DFT results

Within ωB97M-V//ωB97X-D3(BJ), gaseous WFCl (name: chlorofluorotungsten) (remark: a ground state's spin is unsure) is found to have a W 6s share of the orbital emptied by vertical ionization of 60 %, a W 5d share of the orbital emptied by vertical ionization of 38 % and a root-mean-square radius of the orbital emptied by vertical ionization of 1.6 Å.